Computed values

With SevenNet-0 (machine-learned potential), we obtain for CdMg3S3Se (R3m) a formation enthalpy of -1.2 eV per atom.

With DFT-r2SCAN, we obtain for MgCdAsO4F (C2/c) a ρ_calc of 5.127 g cm⁻³, a ⟨dNN⟩ of 1.818 Å, a unit cell dimension a of 6.607 Å, a b-axis lattice constant of 8.859 Å, a unit cell dimension c of 7.118 Å and a cell angle beta (conventional cell) of 113.6 deg.

With BEEF-vdW, we obtain for the Pt-Rh compound PtRh (R-3m) a DOS near EF (about ±0.2 eV) of 1.884 states/eV per atom and a mean Fermi speed of 3.863 10⁵ m/s.

With DFT-r2SCAN, we obtain for Ga4NP2Sb (P3m1) ([1-100] axis strained uniaxially by +2%) a unit cell dimension a of 3.852 Å, a unit cell dimension c of 12.65 Å, a ρ_calc of 4.949 g cm⁻³, a ⟨dNN⟩ of 2.236 Å, a minimum distance from N to its nearest neighbors of 1.945 Å and a longest N bond length in the first coordination shell of 1.945 Å.

Calculations on TaW (Cmme) with DFT-r2SCAN yield a unit cell dimension a of 3.221 Å, a b-axis lattice constant of 4.613 Å, a unit cell dimension c of 9.065 Å, a ρ_calc of 17.99 g cm⁻³ and a ⟨dNN⟩ of 2.737 Å.

With DFT-r2SCAN, we obtain for the francium zinc arsenide Fr4ZnAs2 (R-3m) a computed band gap Eg of 0.6 eV.

Calculations on Fr2CuAgTiS4 (C222) with TM yield a formation enthalpy of -1.1 eV per atom.

With PBEsol+SOC, we obtain for the lanthanum cobalt nickel phosphide LaCoNiP2 (I-4m2) (+2% (001) biaxial strain) a DOS near EF (about ±0.2 eV) of 0.919 states/eV per atom, a highest spin magnetic moment among all atomic sites of 0.686 μ_B and a maximum magnitude of the site-projected orbital moment of 0.058 μ_B.

Calculations on the Ti-Nb-Mo compound TiNbMo (Imma) with DFT-PBEsol yield an electrical resistivity at 300 K of 22 μΩ cm.

Calculations on Ga2MgSe3Te (P1) with DFT-HSE06 yield a computed direct band gap of 2.571 eV.

With r2SCAN+SOC, we obtain for the rubidium sodium zinc fluoride Rb2NaZnF6 (Fm-3m) a mean atomic volume of 15 Å³ per atom.

Calculations on Al2GaB2P5 (R3m) with DFT (LDA) (remark: doubtful: it includes the strain energy of another functional's geometry) yield a formation enthalpy of -0.3 eV per atom.